α-cristobalite SiO2(101) with 4.9 single silanols per nm², N atom (in C6H19AlHfN3O2; bonded to 2 C and Hf; one of 3 alike) of the adsorbed product of the step Al-O-H* + Hf(NMe2)4 → Al-O-Hf(NMe2)3* + HNMe2 (earlier: AlMe3 monomer binds at O-H and loses Me as CH4, then H2O replaces the grafted group's Me with OH, releasing CH4 (twice)), coverage 0.61 per nm² | HSE06 ΔSCF on r2SCAN+rVV10 geometries (remark: not checked against measurements; the product may have lower forms) | N 1s ΔBE (ref.: N bound to 2 C and 1 Hf in gaseous Hf[N(CH3)2]4) 0.36 eV